First-principles data

[DFT-r2SCAN] solute Ru atom at the [001] symmetric tilt CSL boundary Σ17(410) in fcc Cu, one solute atom per 0.79 nm² (remark: only its sign was checked against measurements): Rice-Wang ΔW_sep per solute, no solute migration to a better surface site after cleavage (< 0 embrittling) = 0.84 eV, W_sep(segregated) − W_sep(clean), as-cleaved solute position = 0.17 J/m2
[DFT-r2SCAN] Ni at the Mo(110)/TaN(0001) coincidence interface with Ta-terminated WC-type TaN, one solute atom per 1.05 nm², matched at 15:14 surface cells, rotated by 0.4°, TaN strained by 1.4% and -0.7% (remark: this method missed its lab check; an idealized interface, with no sites tried inside the TaN; the host has moments that may be an artifact): solute-induced change in the work of separation per solute atom in the Rice-Wang model, solute on the Mo side after fracture (negative = embrittling) = -0.33 eV, segregation-induced change in ideal work of fracture per unit area, solute ending up on the Mo fracture surface = -0.05 J/m2
[RPBE] La at the Σ9 (114)[1-10] symmetric tilt grain boundary in bcc Mo, one solute atom per 0.84 nm² (remark: only its sign in r2SCAN was checked against measurements): Rice-Wang ΔW_sep per solute, no solute migration to a better surface site after cleavage (< 0 embrittling) = -1.74 eV
[DFT-PBEsol] F at the Σ3 (111)[1-10] symmetric tilt grain boundary in fcc Al, one solute atom per 0.83 nm² (remark: only its sign in r2SCAN was checked against measurements): Rice-Wang ΔW_sep per solute, no solute migration to a better surface site after cleavage (< 0 embrittling) = -1.24 eV
[DFT-r2SCAN] molybdenum substituted for aluminum at the (112)[1-10] symmetrical tilt grain boundary in theta-CuAl2, one solute atom per 0.83 nm² (remark: not checked against measurements; the fracture surfaces are metastable): Rice-Wang ΔW_sep per solute, no solute migration to a better surface site after cleavage (< 0 embrittling) = 1.66 eV, W_sep(segregated) − W_sep(clean), as-cleaved solute position = 0.32 J/m2, E_seg^FS (substitutional in bulk CuAl2 → as-cleaved surface site, negative = bound) = 0.91 eV